{"formula": "Sc6SnSi2", "sg": "Immm", "xc": "r²SCAN", "volume [Å³ per atom]": 21}
{"formula": "LiCl2F8", "sg": "C2/c", "xc": "r2SCAN+rVV10", "site moments (Cl) [μB]": 0.11}
{"formula": "Ti6BTe2", "sg": "P-62m", "xc": "r²SCAN", "net spin moment (with spin-orbit coupling) [μB per formula unit]": 0.97}
{"formula": "Ti2Sn3O10", "sg": "Cmm2", "xc": "HSE06", "calculated band gap [eV]": 3.6}
{"formula": "Sc7Ni2Te2", "sg": "Imm2", "xc": "r²SCAN", "elastic constant (C44) [GPa]": 38.6, "elastic constant (C55) [GPa]": 41.1, "elastic constant (C66) [GPa]": 52.1}
{"formula": "RbPaBi2", "sg": "R-3m", "xc": "r2SCAN+rVV10 shifted to the HSE06 gap", "refractive index at long wavelengths": 3.40, "electronic permittivity": 11.5, "refractive index at 589 nm": 3.56, "birefringence at long wavelengths": 0.907, "birefringence at 589 nm": 0.443, "onset of direct absorption at 1 per μm [eV]": 1.55}
{"formula": "VAl14", "sg": "P42/mnm", "xc": "r²SCAN", "states at the Fermi level [per eV per atom]": 0.42}
{"formula": "Sc4AsTe2Se", "sg": "P2/m", "xc": "r²SCAN", "nearest neighbours (Sc–As) [Å]": 2.66, "nearest neighbours (Sc–Se) [Å]": 2.72, "nearest neighbours (Sc–Te) [Å]": 2.96}
{"formula": "CuFeAsO6", "sg": "C2/c", "xc": "r2SCAN+U shifted to the HSE06 gap", "refractive index at long wavelengths": 2.78, "electronic permittivity": 7.70, "refractive index at 589 nm": 3.36, "birefringence at long wavelengths": 0.249, "birefringence at 589 nm": 0.504, "onset of direct absorption at 1 per μm [eV]": 2.17}
{"formula": "MnHfSb2O8", "sg": "Cmmm", "xc": "r2SCAN+U", "sizes of spin moments (with spin-orbit coupling, Mn) [μB]": 4.22}
{"formula": "Rh4Ge3P", "sg": "Pm", "xc": "r²SCAN", "absorption of a small sphere in water (400 to 700 nm) [μm²/μm³]": 10, "absorption of a small sphere in water (700 to 1350 nm) [μm²/μm³]": 3.6}
{"formula": "MgNiO2", "sg": "P4/mmm", "xc": "r2SCAN+U", "mean electron mass [electron masses]": 1.30}
{"formula": "Zr4NiZn3", "sg": "P4/mmm", "xc": "r²SCAN", "field gradient Vzz (Ni) [×10²¹ V/m²]": -1.37, "field gradient's asymmetry (Ni)": 0.00, "quadrupole coupling size (Ni) [MHz]": 5.38, "highest NQR line (Ni) [MHz]": 2.69}
{"formula": "NbRhPdPt", "sg": "I-4m2", "xc": "r²SCAN", "states at the Fermi level [per eV per atom]": 0.67}
{"formula": "SrNi4Sn2", "sg": "I4/mcm", "xc": "r²SCAN", "shear modulus [GPa]": 38.2, "Young's modulus [GPa]": 103, "Poisson ratio": 0.35, "density [g/cm³]": 7.84, "hydrostatic bulk modulus [GPa]": 110, "universal anisotropy index": 0.96}
{"formula": "ZrCo2Zn", "sg": "P4/mmm", "xc": "r²SCAN", "resistivity times mean free path along worst axis [×10⁻¹⁶ Ω m²]": 97.4}
{"formula": "Hf4AlAsN2", "sg": "P-6m2", "xc": "r²SCAN", "permittivity at 633 nm (ε1)": 3.3, "permittivity at 633 nm (ε2)": 20}
{"formula": "Ti2MnAu", "sg": "P4/mmm", "xc": "r²SCAN", "quadrupole coupling size (Mn) [MHz]": 4.38, "highest NQR line (Mn) [MHz]": 1.32}
{"formula": "Fe4Al3", "sg": "I4/mmm", "xc": "r²SCAN", "mean Bader charge (Fe) [e]": -0.79, "mean Bader charge (Al) [e]": 1.05}
{"formula": "Fe2PaTiO6", "sg": "P1", "xc": "r2SCAN+U shifted to the HSE06 gap", "refractive index at long wavelengths": 2.18, "electronic permittivity": 4.73, "refractive index at 589 nm": 2.31, "birefringence at long wavelengths": 0.079, "birefringence at 589 nm": 0.153, "onset of direct absorption at 1 per μm [eV]": 2.22}
{"formula": "Sr2EuTeO6", "sg": "P21/c", "xc": "r²SCAN", "site moments (Eu) [μB]": 6.55, "site moments (Te) [μB]": 0.03}
{"formula": "Sc5SiS5", "sg": "C2/m", "xc": "r²SCAN", "width of hyperbolic range [eV]": 0.00, "mean interband ε2 from 800 to 2500 nm": 3.8}
{"formula": "K2ZrTe3", "sg": "P21/c", "xc": "r2SCAN+rVV10", "elastic constant (C44) [GPa]": 5.9, "elastic constant (C55) [GPa]": 10.1, "elastic constant (C66) [GPa]": 11.7, "elastic constant (C15) [GPa]": 5.6, "elastic constant (C25) [GPa]": 1.5, "elastic constant (C35) [GPa]": 0.1}
{"formula": "Sr3IrC4", "sg": "C2/m", "xc": "r²SCAN", "interband ε2 (3 eV)": 7.5, "interband ε2 (5 eV)": 3.3}
{"formula": "SrAg2O3", "sg": "Pmmn", "xc": "r²SCAN", "electrons per atom (filled shells, Ag 4d)": 9.4, "band centre from the Fermi level (filled shells, Ag 4d) [eV]": -4.03, "electrons per atom (filled shells, O 2p)": 5.1, "band centre from the Fermi level (filled shells, O 2p) [eV]": -3.17}
{"formula": "K5CuO2(CO3)", "sg": "Aem2", "xc": "r²SCAN", "mean electron mass [electron masses]": 1.40}
{"formula": "Sc6Zn2In", "sg": "Immm", "xc": "r²SCAN", "interband ε2 (0.5 eV)": 58, "interband ε2 (0.75 eV)": 50, "interband ε2 (1 eV)": 38, "interband ε2 (1.25 eV)": 35, "interband ε2 (1.5 eV)": 23, "interband ε2 (2 eV)": 12}
{"formula": "La(CN2)Cl", "sg": "P21/m", "xc": "r²SCAN", "field gradient Vzz (La) [×10²¹ V/m²]": -12.4, "field gradient's asymmetry (La)": 0.20, "quadrupole coupling size (La) [MHz]": 61.7, "highest NQR line (La) [MHz]": 13.2, "field gradient Vzz (C) [×10²¹ V/m²]": -4.08, "field gradient's asymmetry (C)": 0.18}
{"formula": "Pb2SnF8", "sg": "C2/m", "xc": "r²SCAN", "hole mass (at 7° from c) [m_e]": 1.3, "hole mass (along b) [m_e]": 2.9, "hole mass (at 7° from the normal to the bc plane) [m_e]": 6.8}
{"formula": "LiGeVTe3", "sg": "P21/m", "xc": "r2SCAN+rVV10", "hole density of states mass [m_e]": 3.2, "effective density of valence states at 300 K [per cm³]": 1.5e+20, "distance to the next valence band of its spin [eV]": 0.00}
{"formula": "SrNi2In", "sg": "R-3m", "xc": "r²SCAN", "colour CIELAB (L*)": 76, "colour CIELAB (a*)": 0.00, "colour CIELAB (b*)": -2, "colour CIELAB (C*)": 2}
{"formula": "Sr3In2P4", "sg": "Pnnm", "xc": "r2SCAN+rVV10", "electron density of states mass [m_e]": 0.20, "effective density of conduction states at 300 K [per cm³]": 2.3e+18, "distance to the next conduction band [eV]": 0.06, "hole mass [m_e]": 0.48, "hole density of states mass [m_e]": 0.71, "effective density of valence states at 300 K [per cm³]": 1.5e+19}